When ordered CoTeBr0.5Cl0.5 (Pmm2, orthorhombic) is calculated with r²SCAN+rVV10, the mean Co Bader volume is 11.4 Å3, the mean Te Bader volume is 26.8 Å3, the mean Br Bader volume is 30.6 Å3 and the mean Cl Bader volume is 26.6 Å3. We ran r2SCAN meta-GGA on Hf3RhN (Cmcm) and found that its elastic stiffness constant C44 is 78.0 GPa, its elastic stiffness constant C55 is 116 GPa and its elastic stiffness constant C66 is 109 GPa. When Sr3LaMg4 (P4/mmm, tetragonal) is calculated with r2SCAN meta-GGA, the shear modulus μ is 14.1 GPa, the Young's modulus is 35.1 GPa, the Poisson's ratio (μ) is 0.24, the D_calc is 2.91 g/cm^3, the bulk modulus B is 22.8 GPa and the universal anisotropy factor AU is 2.0. When Li2CuCl4 (C2/m, monoclinic) is calculated with r2SCAN meta-GGA, the average volume per atom is 19.1 Å^3/atom. We ran r²SCAN shifted to the HSE06 gap on KHg(OCN)3 (Pnma, orthorhombic) and found that its refractive index extrapolated to infinite wavelength is 1.69, its optical permittivity ε_opt is 2.84, its real refractive index (589 nm) is 1.71, its zero-frequency electronic birefringence Δn(0) is 0.318, its Δn(589 nm) is 0.341 and its V-number is 36. We ran r2SCAN meta-GGA on Ti6MnFe5 (Cmmm, orthorhombic) and found that its CIELAB lightness is 82, its a* coordinate in CIELAB color space is 0.00, its color parameter b* is -1 and its CIELAB chroma is 1. When MgRh4Sn3 (I4/mmm) is calculated with r2SCAN meta-GGA, the optical reflectivity R at 450 nm is 45 %, the optical reflectivity R at 550 nm is 47 %, the optical reflectivity R at 633 nm is 46 % and the optical reflectivity R at 650 nm is 46 %. We ran r2SCAN meta-GGA on Hf3Mn2Ru (Cmmm) and found that its mean Hf Bader volume is 14.3 Å3, its mean Mn Bader volume is 17.5 Å3 and its mean Ru Bader volume is 21.4 Å3. We ran r²SCAN+U on Ag3Co2Cl8 (C2/m, monoclinic) and found that its mean Bader effective charge QB of Ag is 0.72 e, its mean Bader effective charge QB of Co is 1.24 e and its mean Bader effective charge QB of Cl is -0.58 e. We ran r²SCAN shifted to the HSE06 gap on Na2MnZr2S6 (C2/m, monoclinic) and found that its calculated optical absorption onset relative to Eg is 0.17 eV, its direct absorption onset at α = 10 μm⁻¹ is 2.55 eV, its optical absorption coefficient for vertical transitions at a wavelength of 589 nm is 0.11 per μm and its η_max of an ideal 0.5 μm thick solar cell (direct transitions only) is 17.4 %. We ran r2SCAN meta-GGA on Fr3Hg2F7 (I4/mmm, tetragonal) and found that its CBM effective mass is 0.48 m_0. We ran HSE06 hybrid DFT on CrWO3 (P21/c) and found that its maximum absolute site-projected moment within Cr spheres is 2.36 Bohr magnetons and its maximum absolute site-projected moment within W spheres is 1.25 Bohr magnetons. When Sc4NiPt5 (C2/m, monoclinic) is calculated with r2SCAN meta-GGA, the total DOS at the Fermi energy calculated with SOC is 0.60 per eV per atom and the E_coh (SOC) is 5.75 eV per atom. When Tl2YP2S7 (C2/c, monoclinic) is calculated with r²SCAN+rVV10, the average volume per atom is 24.8 Å^3/atom. We ran r2SCAN meta-GGA on Ni15AlGe4 (P4/mmm, tetragonal) and found that its ρλ along the worst axis is 46.6 ×10⁻¹⁶ Ω m² and its current spin polarisation P is 27 %. When C12H8MnN2O4 (C2/c, monoclinic) is calculated with HSE06 hybrid DFT, the calculated band gap is 3.23 eV. When TlOs2O2Cl6 (C2/m, monoclinic) is calculated with r²SCAN+rVV10, the distance between the nearest osmium and oxygen atoms is 1.83 angstrom, the distance between the nearest osmium and chlorine atoms is 2.33 angstrom and the distance between the nearest thallium and chlorine atoms is 3.15 angstrom. When MoP2O7 (C2/c, monoclinic) is calculated with r²SCAN+U, the magnetization M is 0.20 μB/atom. When MgS (R3m, rhombohedral) is calculated with r2SCAN meta-GGA, the mean Bader effective charge QB of Mg is 1.68 e and the mean Bader effective charge QB of S is -1.68 e. When K6Br5Cl (C2/m, monoclinic) is calculated with r²SCAN+rVV10, the energy separation ΔE to the next valence band is 0.00 eV. We ran r2SCAN meta-GGA on BaPd5 (P6/mmm) and found that its EFG tensor eigenvalue Vzz for Ba is 7.43 ×10²¹ V/m², its (Vxx − Vyy)/Vzz at the Ba site is 0.00, its size of the Ba NMR quadrupolar coupling CQ is 42.4 MHz and its highest zero-field quadrupole resonance frequency of the Ba nuclei is 21.2 MHz. When corundum-type Tm2S3 is calculated with r²SCAN shifted to the HSE06 gap, the refractive index extrapolated to infinite wavelength is 2.34, the optical permittivity ε_opt is 5.48, the real refractive index (589 nm) is 2.46, the zero-frequency electronic birefringence Δn(0) is 0.027, the Δn(589 nm) is 0.031 and the V-number is 15. When HfAg2Zn9 (R-3m, rhombohedral) is calculated with r2SCAN meta-GGA, the Hf 5d PDOS per atom integrated over occupied states is 3.8, the DOS-weighted average of E − EF over occupied Hf 5d states is -2.31 eV, the Ag 4d PDOS per atom integrated over occupied states is 9.9, the DOS-weighted average of E − EF over occupied Ag 4d states is -5.14 eV, the Zn 3d PDOS per atom integrated over occupied states is 10 and the DOS-weighted average of E − EF over occupied Zn 3d states is -8.10 eV. When Sc3RuIr2Ge3 (Amm2, orthorhombic) is calculated with r2SCAN meta-GGA, the wavelength of the reflectance dip is 560 nm and the reflectivity at the dip wavelength is 40 %.